DFT results

Crystal, Space group, Theory, Remark, Result
intermetallic NbMnNiPt, Pmmm, DFT-r2SCAN, -, size of the spin moment per niobium atom with spin-orbit interaction included 0.78 Bohr magnetons; size of the spin moment per manganese atom with spin-orbit interaction included 3.04 Bohr magnetons; net spin moment with SOC 1.91 μB per formula unit
intermetallic Sc₄MgRhIr₂, R3̄m, DFT-r2SCAN, -, ΔHf -0.9 eV per atom
intermetallic YIrGa₃, Pm3̄m, DFT-r2SCAN, -, DOS at EF with SOC 0.36 per eV per atom
Zr3Rh2Ga4, P-6, DFT-r2SCAN, -, shear elastic modulus 52.7 GPa; modulus of elasticity in tension 141 GPa; Poisson's ratio 0.34; mass density 8.14 g/cc; modulus of hydrostatic compression 146 GPa; Ranganathan–Ostoja-Starzewski anisotropy index 2.2
BiFeSc2O6, R3, r2SCAN+U, -, ΔHf -2.6 eV per atom
KNdCdCl6, P-31c, r2SCAN+rVV10, 4f levels left out, E_hull 69 meV atom⁻¹; mass density 3.07 g/cc
barium iridium gallium boride Ba₂Ir₂Ga₂B, C2/m, DFT-r2SCAN, -, volume-normalized absorption cross section of a small nanosphere in water (400–700 nm) 17 μm²/μm³; volume-normalized absorption cross section of a small nanosphere in water (700–1350 nm) 8.0 μm²/μm³
intermetallic Ti₅Ir₆In, Cmmm, DFT-r2SCAN, -, absorptive part of the interband relative permittivity at 3 eV 25; absorptive part of the interband relative permittivity at 5 eV 13